Q: What does r2SCAN on r2SCAN+rVV10 geometries give for a surface Hf atom (bonded to 6 O, and to Cl of the adsorbate; 1.6 Å below the adsorbate-free surface's top heavy atom; one of 3 alike) beside intact adsorbed ZrCl4 on hydroxylated monoclinic HfO2(-111) surface (2.3 terminal OH/nm², 2.3 bridging OH/nm²) (adsorbed at a surface density of 0.76 × 10¹⁴ per cm²) (remark: at best metastable, as a reacted form is lower; a bond of the surface opens)?
A: The ground-state q_Bader(Hf) is 2.63 e, the Bader charge on Hf in the core-hole state, including the charge of the hole is 2.75 e and the CLS_max − CLS_min for Hf 4f7/2 over like atoms (initial state) is 0.31 eV.